Computed values

Formula, Case, Method, Remark, Result
amorphous GaZnO_x (Ga/Zn = 1/2), "Zn atom (bonded to 4 O; 3.84 Å from the defect) at an O vacancy holding two H (charge 0; as two H on metals; the missing O was bonded to 1 Ga and 3 Zn; nearest metals Ga at 1.7 Å, Zn at 2.2 Å, Zn at 2.4 Å, Zn at 2.5 Å and Zn at 3.3 Å)", LAK on r2SCAN geometries, such values missed their lab check; a learned potential made the glass; includes a lasting rearrangement of the glass, ⁶⁷Zn quadrupolar coupling constant C_Q 22.8 MHz
a-InGaZnO (In:Ga:Zn = 1:1:4), "Zn atom (bonded to 4 O and 1 H; to 4 O without the defect; 1.71 Å from the defect) at an O vacancy with one H 3.0 Å away (charge -1; as H on metal; the missing O was bonded to 1 In and 2 Zn; the metals nearest to the vacant site are In at 1.5 Å, Zn at 1.7 Å, Zn at 2.6 Å, Ga at 3.1 Å and Zn at 3.1 Å)", LAK on r2SCAN geometries, "such values missed their lab check; a learned potential made the glass; metals trap two of the electrons, and in HSE06 such forms are almost never as stable as charge +1; the sign means little, as η is near 1", ⁶⁷Zn quadrupolar coupling constant C_Q -11.7 MHz
amorphous InZnO_x (In/Zn = 1/3), "Zn atom (bonded to 4 O; 2.46 Å from the defect) at an O vacancy with one H 3.0 Å away (charge -1; as H on metal; the missing O was bonded to 1 In and 3 Zn; the metals nearest to the vacant site are Zn at 1.4 Å, Zn at 1.5 Å, In at 2.1 Å, Zn at 2.5 Å and Zn at 3.2 Å)", r²SCAN, "such values missed their lab check; a learned potential made the glass; it may ionize in a larger cell; metals trap two of the electrons, and in HSE06 such forms are almost never as stable as charge +1; the sign means little, as η is near 1", ⁶⁷Zn quadrupolar coupling constant C_Q -23.8 MHz; η (EFG) 0.97
amorphous In-Zn oxide (In:Zn = 1:5), "Zn atom (bonded to 4 O; 3.97 Å from the defect) at interstitial H (charge -1; as H on metal; nearest metals Zn at 1.7 Å, Zn at 1.7 Å, Zn at 1.9 Å, Zn at 3.1 Å and Zn at 3.2 Å)", HSE06 on r2SCAN geometries, such values missed their lab check; a learned potential made the glass; usually not the lowest form at this charge, ⁶⁷Zn quadrupolar coupling constant C_Q 20.8 MHz
amorphous Ga-Zn oxide (Ga:Zn = 1:5), "Zn atom (with a share of the trapped electrons; neighbours O at 1.93 and 1.96 Å; H at 2.05 Å; nearest metal Zn at 2.35 Å; 1.82 Å from the defect) at an O vacancy with one H 2.6 Å away (charge -1; as H on metal; the missing O was bonded to 1 Ga and 2 Zn; the metals nearest to the vacant site are Zn at 1.4 Å, Zn at 1.5 Å, Zn at 1.8 Å, Ga at 2.5 Å and Zn at 2.9 Å)", HSE06 on r2SCAN geometries, "such values missed their lab check; a learned potential made the glass; it may ionize in a larger cell; metals trap two of the electrons, and in HSE06 such forms are almost never as stable as charge +1", ⁶⁷Zn quadrupolar coupling constant C_Q 30.8 MHz; η (EFG) 0.46
amorphous InZnO_x (In/Zn = 2/1), "Zn atom (bonded to 4 O; 3.36 Å from the defect) at an O vacancy (charge +2; the missing O was bonded to 2 In and 1 Zn; nearest metals In at 2.1 Å, Zn at 2.4 Å, In at 3.0 Å, Zn at 3.0 Å and In at 3.2 Å)", r²SCAN, such values missed their lab check; a learned potential made the glass; includes a lasting rearrangement of the glass, ⁶⁷Zn quadrupolar coupling constant C_Q -30.7 MHz; η (EFG) 0.12
a-InGaZnO (In:Ga:Zn = 2:1:3), "Zn atom (bonded to 4 O; 2.99 Å from the defect) at an O vacancy with two H 3.6 and 3.9 Å away (charge +2; as one H on metal and a hydroxyl; the missing O was bonded to 1 In and 3 Zn; the metals nearest to the vacant site are Zn at 1.7 Å, Zn at 2.2 Å, Zn at 2.2 Å, In at 2.5 Å and Zn at 3.0 Å)", HSE06 on r2SCAN geometries, "such values missed their lab check; a learned potential made the glass; the sign means little, as η is near 1", ⁶⁷Zn quadrupolar coupling constant C_Q -18.7 MHz
a-InGaZnO (In:Ga:Zn = 3:2:1), "Zn atom (bonded to 4 O; 3.71 Å from the defect) at an O vacancy with one H 2.8 Å away (charge -1; as H on metal; the missing O was bonded to 4 In; the metals nearest to the vacant site are In at 1.7 Å, In at 2.0 Å, In at 2.2 Å, In at 2.4 Å and Ga at 3.4 Å)", HSE06 on r2SCAN geometries, "such values missed their lab check; a learned potential made the glass; it may ionize in a larger cell; metals trap two of the electrons, and in HSE06 such forms are almost never as stable as charge +1; the sign means little, as η is near 1", ⁶⁷Zn quadrupolar coupling constant C_Q -22.8 MHz